Calculated properties

formula & space group & method & remark & result \\
\hline
P2TeO7 & P-1 & r²SCAN & - & bulk/shear modulus ratio 1.17; longitudinal sound velocity 4.14 km s⁻¹; transverse elastic wave velocity vt 2.62 km s⁻¹; average elastic wave velocity vm 2.88 km s⁻¹; Debye temperature 360 K; minimum lattice thermal conductivity 0.92 W/m-K \\
LiMn2I6 & P-31m & r2SCAN+U+rVV10 & - & mean atomic volume 32.8 A^3/atom \\
Ca3Mg3Zn8 & Immm & r²SCAN & - & D(EF) 0.41 per eV per atom \\
ZrFe2Zn20 & Fd-3m & r²SCAN & metallic, and in good metals electrons carry most of the heat & bulk/shear modulus ratio 1.95; longitudinal sound velocity 4.77 km s⁻¹; transverse elastic wave velocity vt 2.63 km s⁻¹; average elastic wave velocity vm 2.93 km s⁻¹; Debye temperature 360 K; minimum lattice thermal conductivity 0.95 W/m-K \\
ScHf2Zr5 & I4/mmm & r²SCAN & - & 400–700 nm absorption cross section per volume of a sphere in water in the small-particle limit 17 μm²/μm³; 700–1350 nm absorption cross section per volume of a sphere in water in the small-particle limit 5.0 μm²/μm³ \\
Cs2ScPu3O12 & C2/m & r2SCAN+U & - & calculated bandgap energy 1.25 eV \\
C15 ZrV2 & - & r²SCAN & - & R at λ = 450 nm 61 %; R at λ = 550 nm 62 %; R at λ = 633 nm 62 %; R at λ = 650 nm 62 % \\
NiPdV2O8 & P-3m1 & r2SCAN+U & - & magnetization 0.16 T \\
MnV2Te4 & C2/m & r²SCAN & - & elastic shear modulus 27.6 GPa; modulus of elasticity in tension 70.5 GPa; Poisson's ratio 0.28; crystallographic density Dx 6.27 g/cm3; bulk modulus 52.4 GPa; universal anisotropy index A^U 0.48 \\
LiAl(IO3)4 & P-1 & r2SCAN+rVV10 & - & magnitude of CQ(Al) 3.37 MHz; highest nuclear quadrupole resonance frequency of aluminum 0.943 MHz \\
CsAcSiSe4 & P21/m & r2SCAN+rVV10 & - & average QTAIM charge of Cs 0.82 e; average QTAIM charge of Ac 2.03 e; average QTAIM charge of Si 2.25 e; average QTAIM charge of Se -1.28 e \\
LaCrMnC2 & I-4m2 & r²SCAN & - & dNN(Cr–C) 2.03 angstrom; dNN(Mn–C) 2.03 angstrom; dNN(La–C) 2.97 angstrom \\